Simulation summary

In0.25Al0.1875Ga0.5625As/In0.1875Al0.8125As0.75P0.25 on GaAs(001) by HSE06 with spin–orbit coupling → conduction band offset (In₀.₁₈₇₅Al₀.₈₁₂₅As₀.₇₅P₀.₂₅ relative to In₀.₂₅Al₀.₁₈₇₅Ga₀.₅₆₂₅As) 0.172 eV, valence band offset (In₀.₂₅Al₀.₁₈₇₅Ga₀.₅₆₂₅As relative to In₀.₁₈₇₅Al₀.₈₁₂₅As₀.₇₅P₀.₂₅) 0.515 eV, computed Eg(In₀.₂₅Al₀.₁₈₇₅Ga₀.₅₆₂₅As) 1.26 eV, computed Eg(In₀.₁₈₇₅Al₀.₈₁₂₅As₀.₇₅P₀.₂₅) 1.95 eV
pyroxene-type BiGaO₃(001) covered by hexagonal NiAs(10-10) by r2SCAN+rVV10 with HSE06 band edges (remark: this method failed a lab check: a barrier's change between two metals on one substrate) → barrier height ΦBn 0.261 eV, barrier height ΦBp 2.68 eV
tetragonal MgF₂(110)/tetragonal CdZnTe₂(100) [zincblende (110)] by r2SCAN+rVV10 with HSE06 band edges → valence band offset (MgF₂ relative to CdZnTe₂) -5.91 eV, conduction band offset (MgF₂ relative to CdZnTe₂) 2.19 eV
tetragonal MoSi₂(110) on top of orthorhombic Sr₂PdO₃(001) by r2SCAN+rVV10 (remark: this method failed a lab check: work of separation) → work of separation W_sep 0.912 J/m²
a-SiO₂/Zr₃Pt interface by DFT (r2SCAN) (remark: a learned potential made the glass) → gate electrode EWF 3.68 eV, work function Φ of the detached electrode 3.29 eV, ideal work of separation with unrelaxed surfaces 2.98 J/m²
R-3m NaRhO2(10-14) on Fm-3m MgO(100) by r2SCAN+rVV10 → work of separation W_sep 2.37 J/m², shortest interfacial contact distance 2.05 angstrom, interface dipole (ID) -0.302 eV
cubic NiAl(110) on top of monoclinic GaTe(20-1) by r2SCAN+rVV10 (remark: this method failed a lab check: work of separation) → work of separation W_sep 0.339 J/m²
CdBr₂/PtTeS bilayer by HSE06 with r2SCAN's spin-orbit shift → computed Eg(PtTeS) 1.23 eV, computed Eg(CdBr₂) 4.38 eV
tetragonal Si₃Ge(210) [diamond structure (310)] on top of tetragonal GeO₂(100) by r2SCAN+rVV10 → work of separation W_sep 1.52 J/m², shortest interfacial contact distance 1.62 angstrom, interface dipole (ID) -0.681 eV
cubic NaF(100) on top of cubic CdSe(110) by r2SCAN+rVV10 → work of separation W_sep 0.216 J/m², shortest interfacial contact distance 2.39 angstrom, interface dipole (ID) -1.84 eV
tetragonal NaMgAs(101) on top of tetragonal Pr₂O₂Te(103), lattice match 2 by r2SCAN+rVV10 → work of separation W_sep 0.885 J/m², shortest interfacial contact distance 1.97 angstrom, interface dipole (ID) -0.320 eV
Re/InGaP₂(110) stack by r2SCAN with HSE06 band edges (remark: this method failed a lab check: a barrier's change between two contacts on one III–V crystal; this method failed a lab check: a barrier's change between two nitrides or other such compounds on Si or Ge) → barrier height ΦBn 0.400 eV, barrier height ΦBp 1.33 eV
hexagonal Ru(0001) on top of cubic LaRu₂(111) by r2SCAN+rVV10 → work of separation W_sep 3.13 J/m², shortest interfacial contact distance 2.60 angstrom, work function of Ru minus that of LaRu₂ 2.31 eV
tetragonal GeO₂(100)/monoclinic Sc₂Si₂O₇(010), lattice match 2 by r2SCAN+rVV10 with HSE06 band edges → valence band offset (GeO₂ relative to Sc₂Si₂O₇) -2.38 eV, conduction band offset (GeO₂ relative to Sc₂Si₂O₇) -5.02 eV
monoclinic As₂Te₃(201) on top of cubic InP(110) by r2SCAN+rVV10 → work of separation W_sep 0.307 J/m², shortest interfacial contact distance 3.01 angstrom, interface dipole (ID) -0.482 eV
orthorhombic Ba₃P₄(110) covered by tetragonal TiAl(110) by r2SCAN+rVV10 with HSE06 band edges (remark: this method failed a lab check: a barrier's change between two metals on one substrate) → barrier height ΦBn 0.390 eV, barrier height ΦBp 0.680 eV